Simulation summary

Compound, System, Functional, Remark, Result
"a-Si:H (10% H, H12Si108 cell)", "reaction Si-Si + H2S → Si-SH + H-Si of one molecule with one Si-Si bond, at one 2.45 Å bond picked for a low product, with the attacked Si bonded to 1 H and 3 Si, and the leaving Si to 4 Si at angles of 109°, 119° and 122° to the bond", r2SCAN on r2SCAN+rVV10 geometries, "barely checked against measurements; a learned potential made the glass; other bonds change too; some cells of the glass have a lower form; probably about 0.2 eV too low, to judge by coupled cluster on molecules", saddle-point energy (isolated molecule + pristine glass taken as zero) 1.53 eV
"GaN(0001), with three F for every four top Ga atoms", "ligand transfer F* + AlCl(CH3)2 → CH3* + AlFCl(CH3), which hands CH3 to a top Ga atom (originally bonded to 3 N and 3 F), 1.40 nm² cell", RPBE//r2SCAN+rVV10, "r2SCAN+rVV10 missed its lab check on barriers; a barrierless path may exist; a bond has opened before the start, over an unknown barrier; the polar slab has an unscreened field", transition-state energy relative to the separated reactants -1.33 eV; energy barrier of the back reaction from the adsorbed products 1.39 eV
α-cristobalite SiO2(101) at a single-silanol coverage of 4.9 groups/nm², "etch step (*NH)SiF3 + H2O(g) → *NH2 + SiF3(OH)(g) (H2O breaking the last Si-N back bond), 1.63 nm² cell", HSE06-D3(BJ)//r2SCAN+rVV10 with a ωB97M-V cluster correction, r2SCAN+rVV10 missed its lab check on barriers; the reference surface relaxed to a lower form, transition-state energy relative to the separated reactants 0.80 eV
"Si(100)-(2×1), with one NH2 and one H on each dimer, and every NH2 on the same side of the row", "etch step (*Si)2(*SiH)Si(NH2) + HCl(g) → (*Si)2(*SiH)SiCl + NH3(g) (HCl replacing NH2), 1.18 nm² cell", HSE06-D3(BJ)//r2SCAN+rVV10 with a CCSD(T) cluster correction, r2SCAN+rVV10 missed its lab check on barriers; a higher saddle may lie on the way; the saddle covers only a later part of the step, transition-state energy relative to the separated reactants -0.41 eV
amorphous La2Si2O7, "reaction La-O + H2 → La-H + H-O of one molecule with one La-O bond, at one 2.53 Å bond picked as typical, with the attacked La bonded to 8 O, and the leaving O to 4 La at angles of 93°, 103° and 111° to the bond", r2SCAN+rVV10, "barely checked against measurements; a learned potential made the glass; other bonds change too; probably about 0.2 eV too low, to judge by coupled cluster on molecules; the search is unsure in glasses with a metal; counted from a lower form of the glass", saddle-point energy (isolated molecule + pristine glass taken as zero) 2.06 eV
"a-SiOₓ (x = 1.5, Si44O66 model)", "reaction Si-O + H2 → Si-H + H-O of one molecule with one Si-O bond, at one 1.6 Å bond picked as typical, with the attacked Si bonded to 4 O, and the leaving O to 2 Si at an angle of 156° to the bond", r2SCAN on r2SCAN+rVV10 geometries, "barely checked against measurements; the glass is a bond-switching model; probably about 0.2 eV too low, to judge by coupled cluster on molecules; the attacked bond doesn't fully break; a higher saddle may lie on the way", saddle-point energy (isolated molecule + pristine glass taken as zero) 2.64 eV; reaction barrier measured from the molecule's most stable state beside the bond 2.34 eV
β-ZrF4 (100) surface, "ligand transfer F* + AlCl(CH3)2 → CH3* + AlFCl(CH3), which hands CH3 to a top Zr atom (originally bonded to 6 F; already with 2 CH3 in place of as many F), 1.54 nm² cell", rev-vdW-DF2//r2SCAN+rVV10, r2SCAN+rVV10 missed its lab check on barriers; a higher saddle may lie on the way; a lower path may exist; the barrier may be largely the molecule's release from another site; the saddle may be that of another motion, transition-state energy relative to the separated reactants 0.67 eV
a-CaMgSi2O6, "reaction Si-O + NH3 → Si-NH2 + H-O of one molecule with one Si-O bond, lowest found in a search over such bonds", r2SCAN on r2SCAN+rVV10 geometries, "barely checked against measurements; a learned potential made the glass; probably about 0.2 eV too low, to judge by coupled cluster on molecules; the search is unsure in glasses with a metal", saddle-point energy (isolated molecule + pristine glass taken as zero) 1.36 eV
hydrogenated amorphous silicon-carbon alloy (a-SiC:H) with 42 at.% H (model composition Si40C44H60), "reaction Si-Si + H2S → Si-SH + H-Si of one molecule with one Si-Si bond, at one 2.47 Å bond picked as typical, with the attacked Si bonded to 3 C and 1 Si, and the leaving Si to 3 C and 1 Si at angles of 101°, 110° and 119° to the bond", r2SCAN on r2SCAN+rVV10 geometries, "barely checked against measurements; the glass is a bond-switching model; probably about 0.2 eV too low, to judge by coupled cluster on molecules", saddle-point energy (isolated molecule + pristine glass taken as zero) 3.02 eV; reaction barrier measured from the molecule's most stable state beside the bond 0.58 eV
(0001) face of β-Si3N4 bearing 6.0 NH2 and 6.0 NH per 100 Å², "reaction N-AlEt2* + NH3 + NH3 → N-AlEt(NH2)* + C2H6 + NH3 (co-reactant's ligand exchange; following N-H* + AlEt3 → N-AlEt2* + C2H6; the grafted Al is bonded to one N and two NH2 of the surface), 1.50 nm² cell", rev-vdW-DF2//r2SCAN+rVV10, r2SCAN+rVV10 missed its lab check on barriers, transition-state energy relative to the separated reactants 0.01 eV; back-reaction barrier from the surface-bound products 1.15 eV
amorphous organosilicate dielectric (SiCOH) containing one -CH3 group per silicon atom (simulated as Si22C22O33H66), "reaction Si-O + H2S → Si-SH + H-O of one molecule with one Si-O bond, at one 1.63 Å bond picked as typical, with the attacked Si bonded to 3 O and 1 C, and the leaving O to 2 Si at an angle of 133° to the bond", PBE0-D3(BJ) on r2SCAN+rVV10 geometries, "barely checked against measurements; the glass is a bond-switching model; probably about 0.2 eV too low, to judge by coupled cluster on molecules", saddle-point energy (isolated molecule + pristine glass taken as zero) 1.70 eV; reaction barrier measured from the molecule's most stable state beside the bond 1.71 eV
non-crystalline SiBCN with 8 atom % H (represented by Si28B24N54C8H10), "reaction B-C + CH3OH → B-OCH3 + H-C of one molecule with one B-C bond, mean over 3 typical bonds", PBE0-D3(BJ) on r2SCAN+rVV10 geometries, "barely checked against measurements; the glass is a bond-switching model; this glass's gap and easiest reactions may be those of defects; probably about 0.2 eV too low, to judge by coupled cluster on molecules; many such bonds gave no path", saddle-point energy (isolated molecule + pristine glass taken as zero) 1.75 eV